First-principles data

compound	space group	functional	a<sub>exc</sub> (Wannier-Mott) [Å]	Wannier-Mott exciton binding energy [eV]
Ga2Se5	I4/m	the Wannier-Mott model (on r²SCAN's masses and permittivity)	22.6	0.034
NaCdP	Pnma, #62	the Wannier-Mott model (on r²SCAN's masses and permittivity)	105.2	0.007